Simulation summary

formula	system	theory	remark	fraction of sites for which q = +2 is the stable charge state [%]	fraction of sites for which q = 0 is the stable charge state [%]
V_O in a-SnO2	24 sampled sites that can trap electrons, Fermi level at the conduction band minimum	DFT-HSE06	a learned potential made the glass; not checked against measurements	92	8